Computed values

## GaN, In-vacancy pair (In_Ga–V_Ga), charge -1, spin 1, about Cs symmetry, nucleus: Ga with 4 N at 1.87 to 1.97 Å, 3.86 Å from the atom with the most spin
PBEsol on HSE06 geometries results
remark: the isotropic part lacks core polarization
gallium-69 contact hyperfine constant: -10.6 MHz
b(⁶⁹Ga) (axial hf term, A∥ = a + 2b): 0.04 MHz